When PtCo<sub>3</sub>Si<sub>8</sub> (No. 65) is calculated with LDA, the electronic density of states near the Fermi level (within about 0.4 eV) is 0.291 states/eV per atom.
We ran HSE06 on Fe<sub>2</sub>Co<sub>5</sub>Ni<sub>5</sub> (No. 12) and found that its electronic density of states near the Fermi level (within about 0.4 eV) is 0.283 states/eV per atom, its near-E<sub>F</sub> spin polarization is -27.21 % and its maximum local spin moment is 3.329 μ_B.